Calculated properties

Within AM05, TaNbTiSi6 (space group No. 3) is found to have a density of electronic states g(E) within roughly 0.2 eV on either side of the Fermi level of 0.247 states/eV per atom.

Within PBEsol, D022 TaPt3 is found to have a density of electronic states g(E) within roughly 0.2 eV on either side of the Fermi level of 0.391 states/eV per atom, a Fermi velocity averaged over the Fermi surface of 5.291 10⁵ m/s, a modulus of rigidity (Hill average) of 125.8 GPa, an E_Hill of 330.5 GPa, an elastic modulus C11 of 406.1 GPa and an elastic modulus C12 of 244.2 GPa.

KLu2FeS6 (space group No. 148) was studied in r²SCAN+rVV10, where its density of electronic states g(E) within roughly 0.2 eV on either side of the Fermi level equals 0.264 states/eV per atom, its near-E_F spin polarization equals -29.22 % and its maximum spin magnetic moment on a single atom equals 2.789 μB.

Within LDA, In3Al2P4Sb (space group No. 160) (ε_biax = +3% in the (0001) plane) is found to have a density of electronic states g(E) within roughly 0.2 eV on either side of the Fermi level of 0.032 states/eV per atom.